Computed values

According to RPBE+D3, AlSb [F-43m] has a shear modulus (Hill average) of 29.91 GPa, a Young's modulus (Hill average) of 75.48 GPa, an elastic constant C11 of 79.96 GPa, an elastic constant C12 of 39.19 GPa, an elastic constant C44 of 38.68 GPa and a Poisson's ratio (Hill average) of 0.262. Measurements on it find a shear modulus of 33 GPa (polycrystal, 298 K), a Young's modulus of 83 GPa (polycrystal, 298 K), a C11 of 87.7 GPa (cubic), a C12 of 43 GPa, a C44 of 41.5 GPa (single crystal, 298 K, adiabatic) and a Poisson's ratio of 0.33 (zincblende).
At the MACE-MPA-0 (machine-learned potential) level, HfSnGe2O8 [C222, #21] shows a shear modulus (Hill average) of 61.09 GPa, a Young's modulus (Hill average) of 161.9 GPa, a highest zone-centre vibration of the computed cell of 786.3 cm⁻¹, an energy of mixing from SnGeO4 and HfGeO4 in the I-4m2 structure of 7.858 meV/atom, a Poisson's ratio (Hill average) of 0.325 and a longitudinal speed of sound in a polycrystal of 6.143 km/s.
At the PET-MAD-S 1.6 (machine-learned potential) level, Sc2In3AlN6 [P3m1, #156] shows a shear modulus (Hill average) of 122.1 GPa, a Young's modulus (Hill average) of 305.9 GPa, an elastic constant C11 of 385.0 GPa, an elastic constant C12 of 137.0 GPa, an elastic constant C13 of 97.30 GPa and an elastic constant C33 of 425.0 GPa.
According to SevenNet-0+D3(BJ) (machine-learned potential), AlGa2As3 [Cm, #8] has a shear modulus (Hill average) of 28.95 GPa and a Young's modulus (Hill average) of 75.98 GPa.